aluminum nitride, Mn incorporated on the Al sublattice (Mn_{Al}), spin-polarized, total moment 2 μB at charge state +2 and 3 μB at charge state +1 by HSE06 + one-dimensional multiphonon theory (remark: other routes probably dominate; such values missed their lab check badly, and real capture can be far faster) → direct nonradiative multiphonon hole capture cross section at T = 300 K, initial charge state +1 1e-21 cm², direct nonradiative multiphonon hole capture cross section at T = 150 K, initial charge state +1 1.3e-22 cm², direct nonradiative multiphonon hole capture cross section at T = 450 K, initial charge state +1 2.3e-21 cm², Cp (300 K, direct multiphonon capture, defect charge q = +1 before capture) 9.3e-15 cm³/s, Ea of the hole-capture cross-section σp(T) around 300 K (initial charge state q = +1) 0.06 eV
SiF-Si bond at a vertex of a ten-atom silicon cage with H caps, as on Si(111), under aqueous H2O2/NH3 oxidation, stepwise oxidation by 1 molar preassociated etchant with 3 added explicit waters by PBE0-D3(BJ)/SMD//B3LYP-D4 (remark: this method missed its lab check) → maximum Gibbs energy rise from the reactants or any minimum to a later transition state at 25 °C 39.1 kJ/mol, log10 of the Eyring rate constant per bond (s⁻¹) at 25 °C and 1 M preassociated etchant 6.0
HfHCl2 adsorbed on Hf/N-terminated HfN(100) by rev-vdW-DF2 (remark: this method missed its lab check) → formation energy (reference species: Hf(s), HCl(g), H2(g)) -4.97 eV
amorphous gallium zinc oxide with an atomic Ga:Zn ratio of 2:1, O atom (bonded to 3 Ga at 1.82 to 2.00 Å), non-defective cell, melt-quench realization 4 by r²SCAN with semicore states (remark: such values missed their lab check; a learned potential made the glass) → nuclear quadrupole coupling constant C_Q of ¹⁷O -4.32 MHz
Ru2Al3 [I4/mmm, No. 139], vacancy-mediated Nb diffusion, substitutional on the Al site, paired with an Al vacancy, chemical potentials limited by the elemental phases or spontaneous vacancy formation, competing compounds neglected by RPBE on r²SCAN geometries (remark: the same calculation in r2SCAN missed its lab check; a lower, disordered structure isn't counted; an upper bound; diffusion in real samples may be far faster) → Ea for diffusion, equilibrium cv, Ru-rich 2.79 eV, Ea for diffusion, equilibrium cv, Al-rich 3.91 eV
silicon, Co at an interstitial site paired with an In substitutional (Co_{i}–In_{Si}), charge 0, spin 1, about C3v symmetry, nucleus: In with 4 Si at 2.47 to 2.59 Å and 1 Co at 2.57 Å, part of the defect, 2.57 Å from the atom with the most spin by PBEsol on HSE06 geometries → net spin within the atom's Voronoi cell 0.104 electrons
hexagonal lanthanum(III) oxide, Hf incorporated on the La sublattice paired with Hf incorporated on the La sublattice (Hf_{La}–Hf_{La}), charge -1, spin 1/2, about C1 symmetry, nucleus: La with 7 O at 2.37 to 3.10 Å, with the most spin by r²SCAN on HSE06 geometries (remark: this charge is never the stable one; the cell is far too small for this state) → net spin within the atom's Voronoi cell 0.137 electrons
ordered Mg0.25Zn0.75Se [P-43m, No. 215], Sc incorporated on the Zn sublattice (Sc_{Zn}), ordered alloy by DD-RSH-CAM (remark: a further charge may be stable; this method missed its lab check) → highest stable defect charge state 1 e, lowest stable defect charge state 0.00 e
amorphous indium gallium oxide with an atomic In:Ga ratio of 2:1, O atom (bonded to 3 In; 4.00 Å from the defect) at interstitial H (charge -1; as a hydroxyl; nearest metals In at 2.4 Å, In at 2.5 Å, In at 2.5 Å, In at 2.9 Å and Ga at 3.2 Å) by LAK on r²SCAN geometries (remark: such values missed their lab check; a learned potential made the glass; it may ionize in a larger cell; metals trap two of the electrons, and in HSE06 such forms are almost never as stable as charge +1; includes a lasting rearrangement of the glass) → nuclear quadrupole coupling constant C_Q of ¹⁷O 5.92 MHz
Ir(MeCp)(chd) adsorbed on Ir(211) precovered with 5.5 H per nm², 1.82 nm² cell, chd: 1,3-cyclohexadiene by optB88-vdW//rev-vdW-DF2 (remark: the same calculation in rev-vdW-DF2 missed its lab check on clean surfaces; an adsorbate's ring lies on the surface, and has nearly left its metal; an adsorbed state may be short-lived) → weakening of adsorption relative to the clean surface (positive if weaker) 1.35 eV
amorphous phase of In-Ga-Zn-O with 1:4:1 cation stoichiometry, Ga atom (bonded to 4 O; 3.02 Å from the defect) at interstitial H (charge +1; as a hydroxyl; nearest metals Ga at 2.3 Å, Zn at 2.4 Å, Zn at 2.4 Å, Ga at 2.7 Å and Ga at 3.0 Å) by HSE06 on r²SCAN geometries (remark: such values missed their lab check; a learned potential made the glass) → quadrupole interaction constant C_Q of the ⁷¹Ga nucleus -19.9 MHz
substitutional Ga on an Hf site near the amorphous HfO2/amorphous InGaZn4O7 interface, d = 2.1 Å from interface 2 into a-HfO2, local coordination 8 × O by hybrid DFT (HSE06) (remark: one site in one model) → net spin magnetic moment in charge state 0 1 μB, Ga–O bond length, the shortest bond of the Ga atom, in charge state 0 1.896 Å, IAO charge of the Ga atom, charge state 0 0.98 e, largest Hirshfeld atomic magnetic moment, on O, in charge state 0 0.50 μB
monoclinic hafnium dioxide, Nb incorporated on the Hf sublattice paired with Ca incorporated on the Hf sublattice (Nb_{Hf}–Ca_{Hf}), charge -2, spin 1/2, about C1 symmetry, nucleus: O with 1 Hf at 1.98 Å, 1 Nb at 1.99 Å and 1 Ca at 2.33 Å, 1.99 Å from the atom with the most spin by PBEsol on HSE06 geometries → ¹⁷O isotropic hyperfine coupling constant 4.93 MHz, axial component of the ¹⁷O hyperfine tensor, (A∥ − A_iso)/2 -4.72 MHz, net spin within the atom's Voronoi cell 0.046 electrons
bare (111)-oriented aluminum surface, surface Al atom (bonded to H and 9 Al; level with the adsorbate-free surface's top heavy atom; one of 2 alike) beside the adsorbed product of the step H2 → H* + H* (H2 dissociates at a bond to H), surface coverage 0.91 nm⁻² by r²SCAN on r²SCAN+rVV10 geometries (remark: the product may have lower forms) → Q_Bader of Al (ground state) 0.38 e, Bader charge of Al with the core hole (hole charge included) -1.01 e
clean (2×2)-reconstructed GaAs(111)B surface, reaction H2S(g) → SH* + H* (dissociative adsorption) at two atoms of one trimer (bare As and bare As), 1.66 nm² supercell by rev-vdW-DF2//r²SCAN+rVV10 (remark: r2SCAN+rVV10 missed its lab check on barriers) → activation barrier from the adsorbed state 1.57 eV, apparent activation energy (TS relative to the separated reactants) 1.34 eV, overall energy barrier (largest rise from any state to a later one) 1.57 eV
perovskite CaTiO3 with 1 Bi_Ca and 1 Li_Ca substitutions in 8 formula units, cell relaxed to zero stress, most favorable configuration found, in space group Pm by r²SCAN+rVV10 (remark: not checked against measurements) → O-projected weight of the valence band edge 0.79, Bi-projected weight of the valence band edge 0.17, fractional contribution of titanium to the conduction band edge 0.95
H-Ge(100) surface (2×1, 1 H on each dimer atom), etch step (*Ge)2(*GeH)GeBr + HBr(g) → (*Ge)2GeBr2 + *GeH2 (HBr breaking the Ge-Ge dimer bond), cell area 1.28 nm² by rev-vdW-DF2//r²SCAN+rVV10 (remark: r2SCAN+rVV10 missed its lab check on barriers) → energy barrier from the adsorbed reactants to the transition state 1.16 eV, E(TS) − E(separated reactants) 0.89 eV, reverse activation barrier 0.95 eV, overall energy barrier (largest rise from any state to a later one) 1.16 eV
reaction Mo(CH2CHCH2)Cp(CO)2* → MoCp(CO)2* + CH2CHCH2* on Mo(321) precovered with 10.8 H per nm², supercell area of 1.67 nm² by harmonic transition-state theory on RPBE//rev-vdW-DF2 (remark: may be too fast, as any rise to the separated fragments isn't counted) → log10 of the reactive sticking probability at 300 °C, assuming no blocking by the layer -13.4
BP (F-43m) with Ge on 1.56% of the P sites (6.7×10²⁰ cm⁻³), periodic array of neutral dopants, at the undoped r2SCAN lattice, no spin-orbit coupling by TASK on r²SCAN geometries (remark: not checked against measurements) → Fermi level position below the valence band maximum 0.246 eV, E_CBM − EF 1.634 eV
CO2* → CO* + O* on Ru(10-15) precovered with 8.9 × 10¹⁴ CO cm⁻², supercell area of 1.35 nm² by RPBE//rev-vdW-DF2 (remark: the layer rearranges into a higher form than its reference, and a lower one may exist; the search may have missed a lower arrangement of the layer) → activation barrier for the back reaction starting from separately adsorbed products 0.91 eV, transition-state destabilisation relative to the clean surface, both energies referenced to the gas (positive = less stable) 1.35 eV
Se-doped 4H-SiC (P6₃mc, 1.56% of C sites substituted, 7.6×10²⁰ cm⁻³), neutral charge state, periodic dopant images, hexagonal site coordinated by 4 Si, cell held at the pristine r2SCAN lattice, point symmetry m (Cs), SOC neglected by HSE06 on r²SCAN geometries (remark: not checked against measurements; another form is close in energy, and other methods may prefer it) → doping-induced valence band edge shift (aligned at the host cores) 0.001 eV, unfolded spectral weight of the valence band maximum 94 %, proportion of the VBM wavefunction residing on Se 3.3 %, conduction-band shift ΔEc relative to the undoped crystal, aligned at the host cores -0.040 eV, spectral weight PKm(k) of the conduction band edge state 75 %, Se character of the CBM 1.5 %
Al2O3 (amorphous, 7.2 surface F per nm²), surface Al atom (bonded to F and 3 O, and to C of the adsorbate; 1.4 Å below the adsorbate-free surface's top heavy atom) beside intact adsorbed GaEt3, surface coverage 0.90 nm⁻² by r²SCAN ΔSCF on r²SCAN+rVV10 geometries (remark: its lab check passed, but had no case like this; one small patch, and a learned potential made the glass; the surface is metastable, as it has a lower form; its calibration, in a metal, may not carry over; a bond of the surface opens) → EB(Al 2p3/2) (adsorbate-free surface E_vac = 0, calibrated to one experimental line) 81.68 eV
amorphous phase of In-Ga-Zn-O with 3:2:1 cation stoichiometry, O atom (bonded to 3 In and 1 Ga; 2.71 Å from the defect) at an O vacancy with one H 6.8 Å away (charge +1; as H on metal; the missing O was bonded to 2 In, 1 Ga and 1 Zn; the metals nearest to the vacant site are Zn at 1.9 Å, In at 1.9 Å, Ga at 2.3 Å, In at 2.5 Å and In at 3.4 Å) by DFT (r2SCAN) (remark: such values missed their lab check; a learned potential made the glass; includes a lasting rearrangement of the glass) → nuclear quadrupole coupling constant C_Q of ¹⁷O -1.58 MHz, electric-field-gradient (EFG) asymmetry η 0.77
Cl_ad on the Si-terminated NbSi2(10-12) slab already carrying 13.7 O adatoms per nm², supercell area of 1.53 nm² by r²SCAN+rVV10//rev-vdW-DF2 (remark: the same calculation in rev-vdW-DF2 missed its lab check on clean surfaces; the surface itself rearranges; the layer rearranges into a lower form than its reference; the layer has a lower arrangement that the search missed; may include a further rebuilding of the surface) → adsorption energy (negative values indicate binding) -4.49 eV